DFT results

HSE12 predicts that rhombohedral Be<sub>6</sub>NiZn (R-3m) has a calculated VBM–CBM gap of 0.00 eV.